Computed values

* hexagonal wurtzite ZnO(0001) surface hydroxylated with 5.6 bridge-bonded OH per nm², reaction O-Sn(iPr)(NMe2)2* + H2O → O-Sn(iPr)(NMe2)(OH)* + HNMe2 (co-reactant's ligand exchange; following O-H* + Sn(iPr)(NMe2)3 → O-Sn(iPr)(NMe2)2* + HNMe2; the grafted Sn is bonded to one O and one OH of the surface), 1.08 nm² surface cell: r²SCAN+rVV10 (remark: the polar slab has an unscreened field) Sn–O distance for the bond formed in the reaction, in the product 2.08 angstrom, H–O distance for the bond formed in the reaction, in the product 0.97 angstrom
* low-cristobalite SiO2(101) carrying 4.9 single (Q³) SiOH groups per 100 Å², reaction O-H* + SnMe(NMe2)3 → O-Sn(NMe2)3* + CH4 (first ligand exchange), 1.63 nm² supercell: r²SCAN+rVV10 final length of the Sn-O bond formed in the reaction 1.95 angstrom